Simulation summary

CaLaCoNbO₆ in Pc, No. 7 | hybrid DFT (HSE06) | largest atomic moment 2.63 μB | magnetisation 0.00 T | lead of parallel spins over the best other order -5 meV per magnetic atom
beta-Li₃PO₄ in Pmn2₁, No. 31 | DD-r²SCANH | excess of the least direct gap over the band gap by DD-r2SCANH 0.12 eV